Computed values

Crystal; Case; Functional; Remark; ¹⁷O NMR quadrupolar coupling parameter C_Q [MHz]
amorphous form of InGaZnO₄; O atom (bonded to 1 In and 2 Ga at 1.82 to 2.18 Å), defect-free, quenched sample 6; r2SCAN with semicore states; "such values missed their lab check; a learned potential made the glass"; 4.99